Formula; Case; Theory; Remark; ΔΔE_ads vs. clean surface (positive = weaker binding) [eV]
SiH3SiH2 adsorbed on Mo(321) precovered with 6.3 Br per nm²; 1.11 nm² cell; r²SCAN+rVV10//rev-vdW-DF2; "the same calculation in rev-vdW-DF2 missed its lab check on clean surfaces; the layer rearranges into a higher form than its reference, and a lower one may exist; an adsorbate has partly split; an adsorbed state may be short-lived"; 1.90